According to r2SCAN+D3(BJ), Ge3N4 (space group P31c) (+1.2% uniaxial strain along [11-20]) has an elastic strain energy of 1.416 meV per atom and an axial stress under uniaxial loading (tensile positive) of 3.092 GPa.